Computed values

At the PET-OMat-S (machine-learned potential) level, the (001) facet of VNbO4 (space group I41/a) (5.1 Å thick film) (remark: doubtful: the cells may differ in a second way, such as a distortion that only some of them made, so their differences needn't come from the stated change) shows a γ_surf of 0.55 J m⁻².

According to r2SCAN+SOC, Al-site Ge (Ge_Al) (site 1 of 3) in Ru2Ni3PtAl6 (space group P4/mmm) (with 16.7% germanium) has a N(E) within ~0.4 eV of E_F of 0.403 states/eV per atom.

At the DFT (PBEsol) level, InAl3Ga2PAs5 (space group Cm) shows a calculated band-gap energy of 0.97 eV.

According to SevenNet-0 (machine-learned potential), As substituting for S (site 2 of 2) in Cu2HgSnS3Te (space group Cm) (1 in 12) has a substitution energy of 0.54 eV.

According to DFT-LDA, a (110) film of MgZrZn2 (about 12 Å thick) has a work function φ of 3.87 eV.

According to r2SCAN meta-GGA, Na5Co2S4Br (space group Imm2) has a unit-cell parameter a of 9.078 Å, a b of 9.080 Å and a c lattice constant of 6.223 Å.

At the r2SCAN meta-GGA level, a neutral vacancy on the Th sublattice (V_Th) in ThFe2Ge2 (space group I4/mmm) (25-atom cell, μ_i = μ_i(pure element)) (remark: doubtful: it includes the strain energy of another functional's geometry) shows a ΔE_f of 4.92 eV.

According to LAK, W substituting for Si in chalcopyrite ZnSiP2 (space group I-42d) (1 in 8) has a net spin magnetisation per cell of 2 Bohr magnetons and a largest local magnetic moment (spin contribution) of 1.544 Bohr magnetons.

At the r2SCAN meta-GGA level, neutral Sn on the Ga site (Sn_Ga) in ZnGa2SnO6 (space group P-3m1) (supercell size: 40 atoms) shows an avg. 1NN radial relaxation around the defect (+ outward, − inward) of 0.108 Å and a maximum host-atom displacement of 0.152 Å.

At the r2SCAN meta-GGA level, LaRhGe2 (space group Cmcm) shows a N(E) within ~0.2 eV of E_F of 0.483 states/eV per atom.

According to PET-OMat-S (machine-learned potential), Co3Ni4 (space group I4/mmm) has a VRH shear modulus G of 97.66 GPa, an isotropic Young's modulus in the Voigt–Reuss–Hill (VRH) scheme of 249.4 GPa, a C11 of 353.1 GPa, a C12 of 65.84 GPa, a C13 of 144.3 GPa and a C33 of 263.9 GPa.

At the DFT (PBEsol) level, NaSrBi (space group P-62m) shows a volume per atom of 32.6 Å3/atom.